First-principles data

When As on S's site in rock-salt MgS [Fm-3m] is calculated with the study of a defect (r2SCAN, along one configuration coordinate), the FWHM of the defect emission band at 300 K is 0.48 eV and the defect Huang-Rhys factor S is 16.7.

When K2Sc3Te6 [C2/m, #12] is calculated with r²SCAN, the ρ is 4.28 g/cm^3, the decomposition energy ΔEd (compound minus competing phases) is 23 meV/atom, the cohesive energy per atom is 3.87 eV atom⁻¹ and the density of states at the Fermi energy is 0.19 per eV per atom.

We ran r²SCAN on Al3LaO12Sr3Ta [Amm2, #38] (remark: the magnetic order is undecided) and found that its maximum local magnetic moment is 0.14 μ_B, its spontaneous magnetization is 0.05 T, its unsigned degree of spin polarisation at EF is 79 % and its ferromagnetic stabilization energy relative to the lowest competing magnetic order is 2 meV per magnetic atom.

We ran r2SCAN+rVV10 on Br4CaK2 [Pbam, #55] and found that its computed band gap is 4.93 eV.